First-principles data

We ran DFT-LDA on cubic AsB and found that its hole mass (harmonic mean over directions) is 0.233 m_e.

When cubic Cd3MgPo4 [#215] is calculated with r2SCAN meta-GGA, the hole mass (harmonic mean over directions) is 0.081 m_e.

We ran optB88-vdW on tetragonal Br10KLiSn4 [#97] (using the KLiSn4I10 cell parameters) and found that its hole mass (harmonic mean over directions) is 2.340 m_e.

When orthorhombic C10H6P4O4 [#69] is calculated with r2SCAN meta-GGA, the hole mass (harmonic mean over directions) is 0.209 m_e.